We ran r2SCAN on Ba₂NH₃ in P3m1 and found that its net magnetic moment is 0.00 μB per atom. We ran HSE06 on LiAl(CO₃)₂ in R-3 and found that its net magnetic moment is 0.00 μB per atom. When Li₂CaSiO₄ in I-42m is calculated with r2SCAN, the net magnetic moment is 0.00 μB per atom. When the Li-Ni-Sn compound LiNiSn₂ in Fm-3m is calculated with r²SCAN+rVV10, the net magnetic moment is 0.00 μB per atom. We ran r2SCAN on Gd₃CNBr in P3m1 (remark: the magnetic order is undecided) and found that its net magnetic moment is 3.62 μB per atom. When Zn₂AlAsO₆ in R3 is calculated with r2SCAN, the net magnetic moment is 0.00 μB per atom. When PbVO3Cl in P21/c is calculated with r²SCAN+rVV10, the net magnetic moment is 0.00 μB per atom. When LiClO₃ in R-3 is calculated with rev-vdW-DF2, the net magnetic moment is 0.00 μB per atom.